Crystal & Symmetry & Case & Functional & Remark & CBM depth below vacuum [eV] \\
\hline
AsBiS$_{3}$(001) slab & No. 62 & 6.5-Å-thick slab & r²SCAN+rVV10 & - & 4.58 \\
BIn$_{2}$P$_{3}$(100) slab & No. 119 & 3.7-Å-thick slab & HSE06 & - & 3.70 \\
Cd$_{3}$MgS$_{2}$Se$_{2}$(11$\bar{2}$0) slab & No. 160 & 4.2-Å-thick slab & HSE06 & - & 3.38 \\
Cl$_{2}$NbSe$_{2}$ & No. 2 & isolated sheet, 1 monolayer & HSE12 & - & 3.63 \\
Pb2HfRuO6 & I4/m & (100)-oriented surface, 5.6 Å film & r2SCAN & doubtful: the run may have ended in a false, metastable or unconverged electronic or spin state & 4.29 \\
magnesium cadmium zinc oxide MgCdZn$_{4}$O$_{6}$ & No. 12 & (100) surface plane, 6.5-Å-thick slab & HSE06 & - & 3.92 \\
cesium silver niobium sulfide Cs$_{2}$AgNbS$_{4}$ & No. 70 & (010) surface plane, 17.6-Å-thick slab & HISS+SOC & - & 2.62 \\
HfTeSe4 & C2/m & sheet, 1 layer & HSE03+SOC & - & 4.58 \\
Cl$_{3}$IPdRb$_{2}$(110) slab & No. 38 & 8.2-Å-thick slab & PBEsol & - & 3.87 \\
cubic AlCs$_{2}$F$_{6}$Na(110) slab & - & 9.1-Å-thick slab & HSE06 & - & 1.48 \\
rubidium tin chloride RbSnCl$_{3}$ & No. 38 & (010) surface plane, 19.0-Å-thick slab & rev-vdW-DF2 & doubtful: the cells may differ in a second way, such as a distortion that only some of them made, so their differences needn't come from the stated change & 3.27 \\
rubidium calcium chloride RbCaCl$_{3}$ & No. 127 & (100) surface plane, 11.1-Å-thick slab & WC & - & 1.62 \\